Calculated properties

Formula & Space group & Case & Theory & Remark & Bond length P-C (the shortest at the defect) [Å] & Net spin moment [μB] \\
\hline
4H-SiC & No. 186 & V$_{Si}$–P$_{Si}$ center, 4H, q = -3, Cs symmetry & r2SCAN & the defect has a further local mode, which wasn't calculated & 1.693 & 0 \\